Simulation summary

compound  case  theory  remark  result
[WO2(OH)2(H2O)2](aq) + C3H6O3 ⇌ [WO(C3H4O3)(OH)2(H2O)](aq) + 2 H2O  ligand, in any protonation state: L-lactate  PBE0-D3(BJ)/SMD//B3LYP-D4 with 12 explicit outer waters  not checked against measurements, and ωB97M-V/SMD's mean absolute error on binding constants is 1.8 log units  log Keq at 25 °C 4.5
[TiOF2(OH)2]²⁻ + HF ⇌ [TiOF3(OH)]²⁻ + H2O in water  -  LC-ωPBE-D3(BJ)/SMD//B3LYP-D4 with no outer waters  not checked against measurements, and ωB97M-V/SMD's mean absolute error on binding constants is 8.1 log units  log Keq at 25 °C 12.7
[Ti(OH)4(H2O)2](aq) + C3H7NO2 ⇌ [Ti(C3H6NO2)(OH)3(H2O)](aq) + 2 H2O  ligand, in any protonation state: β-alaninate  PBE0-D3(BJ)/SMD//B3LYP-D4 with no outer waters  not checked against measurements, and ωB97M-V/SMD's mean absolute error on binding constants is 8.1 log units  log Keq at 25 °C 5.2
[MoO4]²⁻(aq) + H3PO4(aq) ⇌ [MoO2(PO4)(OH)(H2O)]²⁻(aq)  ligand, in any protonation state: phosphate  ωB97M-V/SMD//B3LYP-D4 with no outer waters  not checked against measurements, and ωB97M-V/SMD's mean absolute error on binding constants is 8.1 log units  log Keq at 25 °C 6.9; standard reaction Gibbs energy at 25 °C -39.2 kJ mol⁻¹
addition of H⁺ and HSO4⁻ to [Hf(OH)4(H2O)2](aq) with loss of H2O to produce [Hf(SO4)(OH)2(H2O)3](aq)  ligand, in any protonation state: sulfate  PBE0-D3(BJ)/SMD//B3LYP-D4 with 12 explicit outer waters  not checked against measurements, and ωB97M-V/SMD's mean absolute error on binding constants is 1.8 log units  log Keq at 25 °C 10.5
[Hf(OH)6]²⁻ + H3PO4 ⇌ [Hf(HPO4)(OH)4(H2O)]²⁻ + H2O in water  ligand, in any protonation state: phosphate  r2SCAN-D4/SMD//B3LYP-D4 with no outer waters  not checked against measurements, and ωB97M-V/SMD's mean absolute error on binding constants is 8.1 log units  log Keq at 25 °C 23.0
the aqueous equilibrium [MoO2(C2H4NO2)(OH)(H2O)] + C2H5NO2 ⇌ [MoO2(C2H4NO2)(C2H5NO2)(OH)] + H2O  ligand, in any protonation state: glycinate  ωB97M-V/SMD//B3LYP-D4 with 12 explicit outer waters  not checked against measurements, and ωB97M-V/SMD's mean absolute error on binding constants is 1.8 log units  log Keq at 25 °C 1.1; standard reaction Gibbs energy at 25 °C -6.4 kJ mol⁻¹
[RuO(H2O)5]²⁺(aq) + NH3(aq) ⇌ [RuO(NH3)(H2O)4]²⁺(aq) + H2O  -  r2SCAN-D4/SMD//B3LYP-D4 with 12 explicit outer waters  not checked against measurements, and ωB97M-V/SMD's mean absolute error on binding constants is 1.8 log units  log Keq at 25 °C 8.8
[Ti(OH)4(H2O)2](aq) + C7H6O3 ⇌ [Ti(C7H4O3)(OH)2(H2O)2](aq) + 2 H2O  ligand, in any protonation state: salicylate  PBE0-D3(BJ)/SMD//B3LYP-D4 with no outer waters  not checked against measurements, and ωB97M-V/SMD's mean absolute error on binding constants is 8.1 log units  log Keq at 25 °C 7.6
the aqueous equilibrium [TaF2(OH)3(H2O)] + HF ⇌ [TaF3(OH)2(H2O)] + H2O  -  ωB97M-V/C-PCM//B3LYP-D4 with no outer waters  not checked against measurements, and ωB97M-V/SMD's mean absolute error on binding constants is 8.1 log units  log Keq at 25 °C 5.3
the aqueous equilibrium [Ti(OH)4(H2O)2] + HNO2 ⇌ [Ti(NO2)(OH)3(H2O)] + 2 H2O  ligand, in any protonation state: nitrite  ωB97M-V/SMD//B3LYP-D4 with no outer waters  not checked against measurements, and ωB97M-V/SMD's mean absolute error on binding constants is 8.1 log units  log Keq at 25 °C 6.1; standard reaction Gibbs energy at 25 °C -35.0 kJ mol⁻¹
the aqueous equilibrium [SbCl(OH)3]⁻ + Cl⁻ + H⁺ ⇌ [SbCl2(OH)2]⁻ + H2O  -  ωB97M-V/C-PCM//B3LYP-D4 with no outer waters and a literature proton hydration energy  not checked against measurements, and ωB97M-V/SMD's mean absolute error on binding constants is 8.1 log units  log Keq at 25 °C 4.9
[WO3(O2)]²⁻(aq) + H2O2(aq) ⇌ [WO(O2)2(OH)2]²⁻(aq)  ligand, in any protonation state: peroxide  ωB97M-V/SMD//B3LYP-D4 with 12 explicit outer waters  not checked against measurements, and ωB97M-V/SMD's mean absolute error on binding constants is 1.8 log units  log Keq at 25 °C 3.7; standard reaction Gibbs energy at 25 °C -21.0 kJ mol⁻¹
the aqueous equilibrium [MoO(OH)4]⁻ + HF ⇌ [MoOF(OH)3]⁻ + H2O  -  r2SCAN-D4/SMD//B3LYP-D4 with no outer waters  not checked against measurements, and ωB97M-V/SMD's mean absolute error on binding constants is 8.1 log units  log Keq at 25 °C 8.6
the aqueous equilibrium [Ge(OH)6]²⁻ + H4SiO4 ⇌ [Ge(H2SiO4)(OH)4]²⁻ + 2 H2O  ligand, in any protonation state: silicate  ωB97M-V/SMD//B3LYP-D4 with no outer waters  not checked against measurements, and ωB97M-V/SMD's mean absolute error on binding constants is 8.1 log units  log Keq at 25 °C 6.4; standard reaction Gibbs energy at 25 °C -36.5 kJ mol⁻¹
the aqueous equilibrium [VO2F(OH)]⁻ + HF ⇌ [VO2F2]⁻ + H2O  -  ωB97M-V/SMD//B3LYP-D4 with no outer waters  not checked against measurements, and ωB97M-V/SMD's mean absolute error on binding constants is 8.1 log units  log Keq at 25 °C 6.5; standard reaction Gibbs energy at 25 °C -37.3 kJ mol⁻¹
aqueous complexation reaction [Ge(OH)6]²⁻ + C2H2O4 = [Ge(C2O4)(OH)4]²⁻ + 2 H2O  ligand, in any protonation state: oxalate  PBE0-D3(BJ)/SMD//B3LYP-D4 with 12 explicit outer waters  not checked against measurements, and ωB97M-V/SMD's mean absolute error on binding constants is 1.8 log units  log Keq at 25 °C 16.6
the aqueous equilibrium [Hf(OH)6]²⁻ + H4SiO4 ⇌ [Hf(H3SiO4)(OH)5]²⁻ + H2O  ligand, in any protonation state: silicate  DLPNO-CCSD(T)/CBS//B3LYP-D4 plus ωB97M-V/SMD solvation with no outer waters  not checked against measurements, and ωB97M-V/SMD's mean absolute error on binding constants is 8.1 log units  log Keq at 25 °C 8.6
aqueous complexation equilibrium VO2Cl(OH)⁻ + H⁺ + Cl⁻ = VO2Cl2⁻ + H2O  -  r2SCAN-D4/SMD//B3LYP-D4 with no outer waters and a literature proton hydration energy  not checked against measurements, and ωB97M-V/SMD's mean absolute error on binding constants is 8.1 log units  log Keq at 25 °C 6.5
ligand-exchange equilibrium [VOF3(H2O)2] + HF ⇌ [VOF3(HF)(H2O)] + H2O in water  -  PBE0-D3(BJ)/SMD//B3LYP-D4 with no outer waters  not checked against measurements, and ωB97M-V/SMD's mean absolute error on binding constants is 8.1 log units  log Keq at 25 °C -2.8
ligand-exchange equilibrium [Hf(OH)4(H2O)2] + H2O2 ⇌ [Hf(HO2)(OH)3(H2O)2] + H2O in water  ligand, in any protonation state: peroxide  r2SCAN-D4/SMD//B3LYP-D4 with no outer waters  not checked against measurements, and ωB97M-V/SMD's mean absolute error on binding constants is 8.1 log units  log Keq at 25 °C 1.1
[Ti(OH)4(H2O)2](aq) + C2H5NO2 ⇌ [Ti(C2H4NO2)(OH)3(H2O)](aq) + 2 H2O  ligand, in any protonation state: acetohydroxamate  r2SCAN-D4/SMD//B3LYP-D4 with no outer waters  not checked against measurements, and ωB97M-V/SMD's mean absolute error on binding constants is 8.1 log units  log Keq at 25 °C 11.5
[MoO2(PO4)(OH)(H2O)]²⁻(aq) + H3PO4(aq) ⇌ [MoO2(HPO4)(H2PO4)(OH)(H2O)]²⁻(aq)  ligand, in any protonation state: phosphate  ωB97M-V/SMD//B3LYP-D4 with 12 explicit outer waters plus a DLPNO-CCSD(T) correction found without them  not checked against measurements, and ωB97M-V/SMD's mean absolute error on binding constants is 1.8 log units  log Keq at 25 °C 5.3
ligand-exchange equilibrium [As(OH)3] + C3H4O4 ⇌ [As(C3H3O4)(OH)2] + H2O in water  ligand, in any protonation state: malonate  ωB97M-V/SMD//B3LYP-D4 with 12 explicit outer waters plus a DLPNO-CCSD(T) correction found without them  not checked against measurements, and ωB97M-V/SMD's mean absolute error on binding constants is 1.8 log units; a structure keeps a stray imaginary mode  log Keq at 25 °C -1.7
aqueous equilibrium [WO3(OH)]⁻ + C2H4O2 + H2O ⇌ [WO2(C2H3O2)(OH)2(H2O)]⁻  ligand, in any protonation state: acetate  LC-ωPBE-D3(BJ)/SMD//B3LYP-D4 with no outer waters  not checked against measurements, and ωB97M-V/SMD's mean absolute error on binding constants is 8.1 log units  log Keq at 25 °C -1.0
aqueous equilibrium [SbF3(OH)]⁻ + HF ⇌ [SbF4(H2O)]⁻  -  DLPNO-CCSD(T)/CBS//B3LYP-D4 plus ωB97M-V/SMD solvation with no outer waters  not checked against measurements, and ωB97M-V/SMD's mean absolute error on binding constants is 8.1 log units  log Keq at 25 °C 2.1
the aqueous equilibrium [SiO2(C2H3O2)(OH)]²⁻ + C2H4O2 + H2O ⇌ [Si(C2H3O2)2(OH)4]²⁻  ligand, in any protonation state: acetate  ωB97M-V/SMD//B3LYP-D4 with 12 explicit outer waters  not checked against measurements, and ωB97M-V/SMD's mean absolute error on binding constants is 1.8 log units  log Keq at 25 °C -1.8; standard reaction Gibbs energy at 25 °C 10.2 kJ mol⁻¹
substitution step from [VO(O2)(OH)2]⁻ to [VO(O2)2(H2O)]⁻ in water (H2O2 consumed, H2O released)  ligand, in any protonation state: peroxide  ωB97M-V/SMD//B3LYP-D4 with no outer waters  not checked against measurements, and ωB97M-V/SMD's mean absolute error on binding constants is 8.1 log units  log Keq at 25 °C 4.9; standard reaction Gibbs energy at 25 °C -27.8 kJ mol⁻¹
substitution step from [VOF3(OH)(H2O)]⁻ to [VOF4(H2O)]⁻ in water (HF consumed, H2O released)  -  LC-ωPBE-D3(BJ)/SMD//B3LYP-D4 with no outer waters  not checked against measurements, and ωB97M-V/SMD's mean absolute error on binding constants is 8.1 log units  log Keq at 25 °C 7.6
ligand-exchange equilibrium [MoO2(OH)2(H2O)] + C3H4O4 ⇌ [MoO2(C3H3O4)(OH)(H2O)] + H2O in water  ligand, in any protonation state: malonate  r2SCAN-D4/SMD//B3LYP-D4 with no outer waters  not checked against measurements, and ωB97M-V/SMD's mean absolute error on binding constants is 8.1 log units  log Keq at 25 °C 0.2
the aqueous equilibrium [MoO2(OH)2(H2O)] + Cl⁻ + H⁺ ⇌ [MoO2Cl(OH)(H2O)2]  -  PBE0-D3(BJ)/SMD//B3LYP-D4 with 12 explicit outer waters  not checked against measurements, and ωB97M-V/SMD's mean absolute error on binding constants is 1.8 log units  log Keq at 25 °C -0.3
[GeF(OH)5]²⁻ + HF ⇌ [GeF2(OH)4]²⁻ + H2O in water  -  r2SCAN-D4/SMD//B3LYP-D4 with 12 explicit outer waters  not checked against measurements, and ωB97M-V/SMD's mean absolute error on binding constants is 1.8 log units  log Keq at 25 °C 4.7